DFT results

Ba2OTe in P4/nmm by HSE → calculated VBM–CBM gap 2.61 eV; vs experimental value: optical gap = 3.0 eV (approximate value)
PbBi6PtI12 in R-3 by HSE → calculated VBM–CBM gap 1.71 eV
KHgAlF6 in P-31c by HSE → calculated VBM–CBM gap 5.28 eV
FeNiRuGe in F4̄3m, No. 216 by HSE → calculated VBM–CBM gap 0.00 eV
TaPt₃Al₂ in P4/mmm, No. 123 by r²SCAN → calculated VBM–CBM gap 0.00 eV
CeY₂UO₈ in Pmmm, No. 47 by r²SCAN → calculated VBM–CBM gap 1.69 eV
CaGeS₂ in Pmn2₁, No. 31 by HSE → calculated VBM–CBM gap 1.58 eV
C₁₆H₁₃ClN₂S in P1̄, No. 2 by HSE → calculated VBM–CBM gap 2.42 eV
Ba2CeAcSe4 in P2/m by HSE → calculated VBM–CBM gap 0.00 eV
La₂Rh₂Ge in C2/c, No. 15 by HSE → calculated VBM–CBM gap 0.00 eV
NaPtAlO₄ in Imma, No. 74 by HSE → calculated VBM–CBM gap 3.66 eV
YAg₆F₁₂ in R3̄, No. 148 by HSE → calculated VBM–CBM gap 0.29 eV
CsRbUCl6 in P-31c by HSE → calculated VBM–CBM gap 3.32 eV
Cs₂TiTeSe₂ in Cmcm, No. 63 by HSE → calculated VBM–CBM gap 1.70 eV
TiW₃N₄ in Pm3̄m, No. 221 by HSE → calculated VBM–CBM gap 0.00 eV
Pb2SnO4 in P42/mbc by HSE → calculated VBM–CBM gap 3.23 eV
ordered Cu₃Sn₀.₅Si₀.₅ in Pmm2, No. 25 by r²SCAN → calculated VBM–CBM gap 0.00 eV
C₁₀H₁₈CuN₄O₁₄P₄ in P1̄, No. 2 by HSE → calculated VBM–CBM gap 3.91 eV
Tm₃SbO₇ in Cmcm, No. 63 by r²SCAN (remark: 4f levels left out) → calculated VBM–CBM gap 3.77 eV
Li₄HfVO₆ in C2, No. 5 by HSE → calculated VBM–CBM gap 3.07 eV
KGaH₃BP₂O₁₀ in C2/c, No. 15 by r²SCAN → calculated VBM–CBM gap 5.89 eV
ordered BaMg₀.₇₅Zn₀.₂₅ in P4/mmm, No. 123 by r²SCAN → calculated VBM–CBM gap 0.00 eV
ScMoO₄F in C2/m, No. 12 by HSE → calculated VBM–CBM gap 5.26 eV
InPSe₂S₂ in P1, No. 1 by HSE → calculated VBM–CBM gap 2.87 eV